Within DFT-PBE, GaB$_3$P$_4$ in Amm2 (ordered Imm2 structure) (remark: doubtful: it includes the strain energy of another functional's geometry) is found to have a total energy with respect to the P$\bar{4}$3m-ordered phase of 8.855 meV per atom. Within DFT-PBEsol, TiTaNbRu$_3$ in Pmm2 is found to have an average volume per atom of 15.0 Å³ per atom. BaTe$_2$ in I4/mcm was studied in DFT-PBE, where its hole effective mass (harmonic mean over directions) equals 0.380 m_e. PdAu in Fd$\bar{3}$m was studied in DFT-r2SCAN, where its density of states within about 0.4 eV of the Fermi energy equals 0.596 states/eV per atom and its total energy with respect to the R$\bar{3}$m-ordered phase equals -1.570 meV per atom. Within PW91, PbBi$_2$HfO$_6$ in R3 is found to have a hole effective mass (harmonic mean over directions) of 0.872 m_e. Within DFT-PBEsol, InN in F-43m (+3% biaxial strain in the (111) plane) is found to have a strain energy E$_s$ of 21.80 meV per atom and a ⟨σ$_∥$⟩ (tension positive) of 7.399 GPa. Within HSE06@PBE, LaYAl$_2$O$_6$ in Imm2 (+1.5% biaxial strain in (001), no Poisson relaxation) is found to have a calculated energy gap of 6.12 eV. CuPt-ordered In$_{0.5}$Ga$_{0.5}$Sb was studied in DFT-PBEsol, where its compression modulus equals 46 GPa. Within SevenNet-l3i5 (machine-learned potential), AlGa$_2$P$_3$ in I$\bar{4}$m2 (+3% biaxial strain in (001), no Poisson relaxation) is found to have a strain energy E$_s$ of 18.72 meV per atom and a ⟨σ$_∥$⟩ (tension positive) of 4.490 GPa. A 2D form of Mo$_3$Se$_4$Te$_2$ was studied in DFT (LDA) (remark: doubtful), where its WF equals 4.82 eV. Within PET-OMat-S (machine-learned potential), a 2D form of ordered InSe$_{0.5}$S$_{0.5}$ (remark: without LO-TO splitting) is found to have a highest Γ-point phonon frequency of 258 cm⁻¹. Within PET-MAD-S 1.6 (machine-learned potential), SbAl$_5$P$_3$As$_3$ in Cm is found to have an average volume per atom of 22.4 Å³ per atom.